Simulation summary

orthorhombic Cr3C (#63) was studied in r2SCAN, where its density equals 6.87 g/cm³. Within r2SCAN+rVV10, Ba2MnTiSe6 (P-3m1) (remark: elastically unstable) is found to have a density of 5.56 g/cm³. orthorhombic AuSbO4 (#65) was studied in r2SCAN+rVV10, where its density equals 7.70 g/cm³. Within r2SCAN, orthorhombic LiYb2F7 (#35) is found to have a density of 5.04 g/cm³. LaOs2 (P63/mmc) was studied in r2SCAN, where its density equals 15 g/cm³. Within r2SCAN+U, tetragonal CrSnF4 (#109) is found to have a density of 4.37 g/cm³. Within r2SCAN+U, monoclinic Sr2TaVO6 (#14) is found to have a density of 6.70 g/cm³. Within r2SCAN, monoclinic Zn5Ga3Al3 (#5) is found to have a density of 5.61 g/cm³. Within r2SCAN+U, monoclinic La5V2O12 (#5) is found to have a density of 5.73 g/cm³. Within r2SCAN+U, tetragonal CuCoCrO4 (#91) is found to have a density of 5.86 g/cm³. tetragonal Ba3AlS5 (#140) was studied in r2SCAN+rVV10, where its density equals 4.12 g/cm³. orthorhombic C12H12NaO12Y (#20) was studied in r2SCAN+rVV10, where its density equals 2.01 g/cm³.